[r2SCAN] Al7Ag4 (C2/m): minimum nearest-neighbour distance = 2.733 Å
[rVV10] 1T-TaS2: D(E) averaged from about 0.4 eV below to about 0.4 eV above EF = 0.491 states/eV per atom
[PBEsol] Ti3Zr5N4 (Pmm2): D(E) averaged from about 0.4 eV below to about 0.4 eV above EF = 0.553 states/eV per atom
[r²SCAN-L] InAuTi4C2 (P-6m2), Al_In center, 1 in every 4 substituted: D(E) averaged from about 0.4 eV below to about 0.4 eV above EF = 0.595 states/eV per atom
[PBEsol] GaIn2P2As (P-3m1): mean atomic volume = 19.7 Å³/atom
[PBEsol] TiHfN (P3m1), (11-20) surface plane, thickness t = 12.4 Å: surface energy γ = 2.41 J/m2
[PBEsol] SnNb8 (I4/mmm): stiffness matrix element C33 = 246.0 GPa, stiffness matrix element C44 = 51.06 GPa, ν_VRH = 0.395, longitudinal wave velocity of the polycrystalline aggregate = 5.030 km s⁻¹, vt (polycrystal) = 2.099 km s⁻¹, ΘD (elastic) = 270.0 K
[PBEsol] ZrRhCuSi2 (I-4m2) (remark: without LO-TO splitting): highest Γ-point phonon frequency = 518 1/cm
[PET-OMAD-S (machine-learned potential)] Hg3SeTe2 (I-4m2), (100) surface, 9.1 Å film: surface energy γ = 0.15 J/m2
[r2SCAN] WTl2Br6 (I4/m): formation energy per atom = -0.83 eV atom⁻¹
[PBEsol] HgZn2Te3 (Cc), (010) surface, 19.8 Å film: ionization potential = 5.02 eV
[HSEsol+SOC] Ge2STe (P21/m), (100) surface, 11.5 Å film: electron affinity (EA) = 3.48 eV